Calculated properties

- a free-standing (110) film of 8 cation layers cut from cubic (Fm-3m) ZrO2, bare: HSE06 on r²SCAN+rVV10 geometries (remark: not checked against measurements; the film left that phase as it relaxed, and what it became depends on the search) surface excess energy per unit area relative to the parent crystal, averaged over both sides 1.180 J/m2, E_rel (reference: bulk monoclinic P21/c) 505.8 meV per cation, vacuum-level difference ΔE_vac between the two sides (absolute value) 0.00 eV
- otherwise hydrogen-covered silicon (001)-(2×1) surface with SB steps in the rebonded configuration, reaction PH3(g) → PH2* + H* (dissociative adsorption) at the two atoms of the upper terrace's last dimer (bare Si and bare Si), slab model with a 4.73 nm² lateral cell: HSE06-D3(BJ)//r²SCAN+rVV10 (remark: r2SCAN+rVV10 missed its lab check on barriers) Ea from the adsorbed state 0.58 eV, energy of the transition state above the separated reactants -0.45 eV, ΔE‡_rev 1.95 eV
- a-In–Ga–Zn–O with cation ratio In:Ga:Zn = 1:1:2, In atom (neighbours O at 2.10, 2.17, 2.21, 2.21, 2.25 and 2.28 Å; nearest metal Zn at 3.01 Å), defect-free, melt-quenched sample 6: r²SCAN ΔSCF (remark: not checked against measurements; a learned potential made the glass) In 3d core-level shift (CLS) from the mean In binding energy in the pristine film 0.04 eV
- cyclo[CH(SiI2)CHCHCHCH] adsorbed on Si-terminated NiSi2(111): RPBE//rev-vdW-DF2 (remark: the same calculation in rev-vdW-DF2 missed its lab check) formation energy relative to HI(g), SiH4(g), CH4(g) and H2(g) 5.03 eV
- AlN(0001) surface with 3/4 of the topmost Al atoms terminated by OH and the remaining 1/4 by H2O, Cl atom (in Cl3Hf; bonded to Hf; accepting an H bond from O; one of 3 alike) of reacted HfCl4 (split into Cl3Hf (on O) and Cl (with no bond to the surface)), θ = 1.00 nm⁻²: HSE06 ΔSCF on r²SCAN+rVV10 geometries (remark: its lab check passed, but had no case like this; the slab has an unscreened polarization field; the surface is metastable, as it has a lower form; the slab's own field lowers the top's lines by roughly 0.55 eV against the substrate's; other products may be lower) EB(Cl 2p3/2) (adsorbate-free surface E_vac = 0, calibrated to one experimental line) 203.16 eV
- InGaZnO4 in the amorphous phase, O atom (neighbours Ga at 1.84 Å (which has 4 O), In at 2.10 Å (6 O), In at 2.20 Å (5 O)), pristine, quenched model 5, 1 eV broadening, energies calibrated against the measured ZnO peak: r²SCAN with a full core hole (remark: not checked against measurements; a learned potential made the glass) σ_peak (O K-edge absorption, 1st of 4 peaks) 1.05 Mb, absolute height of the 2nd of 4 peaks in the oxygen K-edge absorption spectrum 0.91 Mb, σ_peak (O K-edge XAS, peak 3 of 4) 0.73 Mb, oxygen K-edge X-ray absorption cross section at peak 4 of 4 0.40 Mb
- TiN (Fm-3m, cubic), isolated [111] wire in vacuum, 0.63 nm in diameter,, wire stoichiometry Ti12N12, 24 atoms in the 1D unit cell, temperature 300 K, axial current flow: PBEsol on rescaled r²SCAN geometries (remark: not checked against measurements) ballistic electrical conductance for a chemical potential shift of -0.2 eV 2.47 G₀, ballistic electrical conductance for a chemical potential shift of -0.1 eV 2.67 G₀, ballistic electrical conductance for a chemical potential shift of +0.1 eV 2.13 G₀, ballistic electrical conductance for a chemical potential shift of +0.2 eV 2.26 G₀
- Mo (Im-3m, cubic), isolated [110] wire in vacuum, 0.79 nm in diameter,, 14 atoms/cell, 300 K, I ∥ wire axis: DFT (r2SCAN) (remark: not checked against measurements; magnetic here, unlike the bulk, perhaps spuriously) ballistic electrical conductance for a chemical potential shift of -0.2 eV 4.74 G₀, ballistic electrical conductance for a chemical potential shift of -0.1 eV 4.62 G₀, ballistic electrical conductance for a chemical potential shift of +0.1 eV 8.10 G₀, ballistic electrical conductance for a chemical potential shift of +0.2 eV 8.09 G₀
- ZrPtGa (P-62m), r2SCAN structure: PBEsol + Boltzmann transport with a constant mean free path (remark: the same calculation in r2SCAN missed its lab check; so anisotropic that a polycrystal's value can lie far from the mean; numerically unsure, as it hardly conducts in one direction) weak-field ordinary Hall coefficient at 295 K with the magnetic field along the a axis 0.165 ×10⁻¹⁰ m³/C, normal Hall coefficient at 295 K in a weak magnetic field parallel to c (negative for n-type conduction) -9.46 ×10⁻¹⁰ m³/C, ordinary Hall effect (OHE) coefficient averaged over orientations at 295 K (weak field, negative for electrons) -3.04 ×10⁻¹⁰ m³/C
- pristine ruthenium (0001) substrate, surface Ru atom (bonded to 9 Ru, and to O of the adsorbate; 0.1 Å above the adsorbate-free surface's top heavy atom; one of 2 alike) beside intact adsorbed MoO2Cl2, θ = 0.99 nm⁻²: PBEsol ΔSCF on r²SCAN+rVV10 geometries (remark: its lab check passed, but had no case like this; partly dissociated, with a bond stretched by over 18%; at best metastable, as a reacted form is lower) Ru 3d5/2 XPS peak position on a Fermi-referenced binding-energy scale calibrated with one measured line 279.93 eV, Ru 3d5/2 core-level shift with respect to the substrate line -0.06 eV
- antipolar orthorhombic Hf0.5Zr0.5O2 (Pbca) with 3.12 cat.% Gd, 3.12 cat.% Ga and charge-compensating oxygen vacancies (1.56% of O sites), zero pressure, one Hf15Zr15GdGaO63 SQS: r²SCAN+rVV10 effective CN of Ga 4.9, d_mean(Ga), bond length 1.970 Å, effective CN of O 3.4, d_mean(O), bond length 2.134 Å
- an O vacancy with added NH near the interface of amorphous SiO2 on amorphous InGaZnO4, 6.4 Å into the amorphous InGaZnO4 from interface 1: DFT (r2SCAN) (remark: one site in one model; the passivant doesn't stay bonded at the defect; this method missed its lab check) r(O-H) at charge +3 0.974 Å, harmonic-approximation O-H stretch wavenumber ν̃ at q = +3 3594 cm⁻¹, O-H stretch wavenumber with anharmonic correction, charge +3 3394 cm⁻¹, harmonic O–deuterium stretch wavenumber, q = +3 2617 cm⁻¹, anharmonic fundamental O–²H stretch wavenumber, charge state +3 2510 cm⁻¹
- Ni2Si (Pnma, orthorhombic), point defect Pt_{Ni}, Ni (4c), 1NN: Si, 2.32 Å: DFT (r2SCAN) (remark: not checked against measurements) E_f − E_f,min for Pt sites, Ni-rich limit bounded by zero native defect formation energy 0.00 eV, E_f − E_f,min for Pt sites, Si-rich limit bounded by zero native defect formation energy 0.00 eV, E_f − E_f,min for Pt sites at mid-range chemical potentials 0.00 eV
- gaseous WO2Cl, name: chlorodioxotungsten: CCSD(T)//ωB97X-D3(BJ) (remark: not checked against measurements) vertical IP 9.92 eV, adiabatic ionization potential 9.43 eV, electron affinity (vertical) 2.40 eV, adiabatic electron affinity 2.62 eV, vertical photodetachment energy of the anion 2.66 eV
- β-Si3N4 (P6_3/m, hexagonal), vanadium incorporated on the silicon sublattice, charge +1, atom: N with 2 Si at 1.77 Å and 1 V at 1.80 Å, 1.8 Å from the defect: r²SCAN ΔSCF (remark: such values missed their lab check) N 1s BE shift due to initial-state effects, relative to the same lattice site in the pristine bulk 1.40 eV
- Au (Fm-3m, cubic), freestanding 0.73 nm thick membrane with (110) surface orientation, made, thickness of 5 atomic planes: RPBE on rescaled r²SCAN geometries Fermi-level DOS per atom 0.300 states/(eV atom)
- hydrogen interstitial defect in a-In-Zn-O, In/Zn = 5/1, model 6 (174 atoms/cell), Fermi level at EC, reservoir ½H2: hybrid DFT (HSE06) (remark: a learned potential made the glass; not checked against measurements) E_f at the most stable site (q = +1) -1.63 eV, energy of formation at the most favourable site (charge -1, only the hydride included at -1) 0.98 eV
- breaking of the Si-O bond in Si(OH)3-OH with HF2⁻ as the aqueous etching species, explicit solvation by 3 further H2O, 1 mol dm⁻³ etchant, by an associative mechanism: ωB97M-V/SMD//B3LYP-D4 (remark: this method missed its lab check) Gibbs energy change ΔG for forming the prereaction complex from the separated reactants at 25 °C 4.4 kJ/mol, free energy of TS1 (Si–F formation with H transfer) relative to the isolated reactants at 25 °C 49.1 kJ/mol, Gibbs free energy of the first intermediate (adduct) relative to the separated reactants at 25 °C 26.8 kJ/mol, free energy at 25 °C of the second activated complex (2 hydrogen transfers) relative to the sum of the individual reactant free energies 37.7 kJ/mol, Gibbs free energy of the second intermediate (adduct) relative to the separated reactants at 25 °C 25.6 kJ/mol, ΔG‡ for Si-O bond cleavage via TS3 measured from the separated reactants at 25 °C 27.5 kJ/mol
- CoSi2 (Fm-3m), Mo on Si's site, rich limits set by the pure elements or spontaneous vacancies, ignoring other compounds: optB86b-vdW on r²SCAN geometries (remark: not checked against measurements) defect formation energy of dissolved Mo, Co-rich chemical potentials, bulk Mo reference 0.01 eV, defect formation energy of dissolved Mo, Si-rich chemical potentials, bulk Mo reference 0.68 eV
- periodic bulk crystal of ScF3 (Pm-3m), etch reaction ScF3(s) + 3 HCOOH(g) → Sc(HCOO)3(g) + 3 HF(g): r²SCAN+rVV10 overall reaction energy per atom removed 3.38 eV
- the reaction Ta(NH)I4* → Ta(HI)NI3* on N-terminated ε-TaN(10-11): r²SCAN+rVV10//rev-vdW-DF2 (remark: this method puts whole depositions too far uphill) reaction energy with each species adsorbed separately 2.33 eV
- Si (001) (clean, 2x1, top 3 layers Ge), reaction Si2H6(g) → Si2H5* + H* (dissociative adsorption) at the two atoms of one dimer (bare Ge and bare Ge), slab model with a 2.36 nm² lateral cell: transition-state theory on HSE06-D3(BJ)//r²SCAN+rVV10 (remark: r2SCAN+rVV10 missed its lab check on barriers) log₁₀ of the rate of crossing the barrier from the gas, per free site, in s⁻¹, at p = 1 Torr and T = 400 °C 2.4, log₁₀ of the rate of crossing the barrier from the gas, per free site, in s⁻¹, at p = 1 Torr and T = 600 °C 2.3, log₁₀ of the rate of crossing the barrier from the gas, per free site, in s⁻¹, at p = 1 Torr and T = 800 °C 2.3, log₁₀ of the rate of crossing the barrier from the gas, per free site, in s⁻¹, at p = 1 Torr and T = 1000 °C 2.3, lg(k/s⁻¹), adsorbed state → TS, at 400 °C 7.8, lg(k/s⁻¹), adsorbed state → TS, at 600 °C 8.7
- reaction NO* → N* + O* on Mo/Si-terminated tetragonal MoSi2(110): RPBE//rev-vdW-DF2 energy barrier for the surface reaction from the adsorbed initial state 0.03 eV
- reaction of HF with SiH2(OH)–SnH3 (model compound for SiGeSn) that cleaves the Si–Sn linkage in aqueous solution, explicit solvation by 3 further H2O, 1 mol dm⁻³ etchant, by an associative mechanism: r²SCAN-D4/SMD//B3LYP-D4 (remark: this method missed its lab check) Gibbs free energy of activation ΔG‡ at 25 °C for the greatest climb from the reactants or any previously reached minimum 50.1 kJ/mol, base-10 logarithm of the per-bond Eyring rate in s⁻¹ at 25 °C and an etchant concentration of 1 mol L⁻¹ 4.0
- a-In-Ga-O (cation ratio In:Ga = 1:5), O atom (bonded to 3 Ga; 2.54 Å from the defect) at an O vacancy (charge +2; the missing O was bonded to 4 Ga; nearest metals Ga at 2.2 Å, Ga at 2.2 Å, Ga at 2.5 Å, Ga at 2.7 Å and Ga at 3.5 Å): LAK on r²SCAN geometries (remark: such values missed their lab check; a learned potential made the glass) ¹⁷O QCC (C_Q) 5.52 MHz
- reaction Al(Me-amd)(C2H5)* → Al(C2H5)* + Me-amd* on Al-terminated RuAl(100), Me-amd: N,N'-dimethylacetamidinate: optB88-vdW//rev-vdW-DF2 (remark: the same calculation in rev-vdW-DF2 missed its lab check) energy barrier for the surface reaction from the adsorbed initial state 0.76 eV
- a-In–Ga–Zn–O with cation ratio In:Ga:Zn = 1:3:2, O atom (bonded to 2 Ga and 1 Zn; 2.63 Å from the defect) at an O vacancy holding one H (charge -1; as H on metal; the missing O was bonded to 1 In, 1 Ga and 2 Zn; nearest metals Ga at 1.5 Å, Zn at 1.9 Å, Zn at 2.6 Å, In at 2.7 Å and Ga at 3.6 Å): DFT (r2SCAN) (remark: such values missed their lab check; a learned potential made the glass; it may ionize in a larger cell; metals trap two of the electrons, and in HSE06 such forms are almost never as stable as charge +1) ¹⁷O QCC (C_Q) 4.96 MHz, electric field gradient asymmetry parameter 0.35
- low quartz (SiO2), point defect B_{Si}, total magnetization (μB): 2 for q = +1, 1 for q = 0, metastable minimum for q = +1: DFT (r2SCAN) (remark: the same atoms are lower as another defect; one charge would lose its carrier to a band; such energies were too low in their lab check) vertical transition energy for radiative electron capture, initial charge state +1 6.09 eV, vertical valence-band-to-defect transition energy, initial charge +1 0.52 eV
- zinc-blende InP (F-43m), As on P's site next to a vacancy of P, in the lowest form on its migration path: hybrid DFT (HSE06) (remark: a rival form or path lies close; the same calculation in r2SCAN missed its lab check) lowest diagonal component of the elastic dipole tensor in its principal axes, for charge state +1 and a Fermi level at the valence band edge (positive if it swells the crystal) -6.0 eV, middle eigenvalue of the elastic dipole tensor, charge state +1, EF at the valence band maximum (positive for lattice expansion) 1.0 eV, largest elastic dipole eigenvalue at charge +1, Fermi energy at the valence-band maximum (positive if the lattice expands) 2.4 eV
- monoclinic HfO2, point defect Se_{O}, 3-fold Hf-coordinated O site, mean distance 2.08 Å, total magnetic moment 0 μB for q = +4 and 1 μB for q = +3, metastable configuration for q = +4: hybrid DFT (HSE06) (remark: it has rearranged away from the named sites; one charge is never the lowest (negative U); the host also self-traps holes; such barriers missed their lab check, and real ones can be far lower) classical h⁺ capture barrier (CCD curve crossing, q_initial = +3) 0.00 eV, Eb (Marcus), hole capture, q = +3 0.00 eV
- gaseous RhCp(cod), name: (1,5-cyclooctadiene)(cyclopentadienyl)rhodium: ωB97M-V//ωB97X-D3(BJ) (remark: the ion is at best metastable) Rh 4d character of the added electron's orbital in the geometry-optimised anion 51 %, C 2p character of the added electron's orbital in the geometry-optimised anion 41 %, rms radius of the added electron's orbital at the anion equilibrium geometry 2.1 Å
- ScAl (Pm-3m, cubic), Al excess of 0.2 at.%: RPBE + transition-state theory with r²SCAN vibrations (remark: the same calculation in r2SCAN missed its lab check on diffusion in compounds; a lower path may exist) local Arrhenius slope −kB ∂ln D/∂(1/T) at 300 °C for net-transport, non-tracer D of whole formula units 1.28 eV, log10 D of whole formula units (D in cm²/s, net transport, not tracer) at 100 °C -23.6, log10 D of whole formula units (D in cm²/s, net transport, not tracer) at 300 °C -17.4, log10 D of whole formula units (D in cm²/s, net transport, not tracer) at 400 °C -15.8